Calculated properties

formula & symmetry & method & result \\
\hline
tetragonal La$_3$Nb$_2$N$_5$Se$_2$ & I4/mmm, No. 139 & r2SCAN meta-GGA & electrons per atom (filled shells, La 5d) 1.4; band centre from the valence band top (filled shells, La 5d) -2.93 eV; electrons per atom (filled shells, La 4f) 0.2; band centre from the valence band top (filled shells, La 4f) -1.74 eV; electrons per atom (filled shells, Nb 4d) 2.9; band centre from the valence band top (filled shells, Nb 4d) -4.11 eV \\
Y3Ni8In & R3m & r2SCAN meta-GGA & electrons per atom (filled shells, Y 4d) 2.4; band centre from the Fermi level (filled shells, Y 4d) -2.67 eV; electrons per atom (filled shells, Ni 3d) 8.9; band centre from the Fermi level (filled shells, Ni 3d) -1.87 eV; electrons per atom (filled shells, In 5s) 1.2; band centre from the Fermi level (filled shells, In 5s) -6.48 eV \\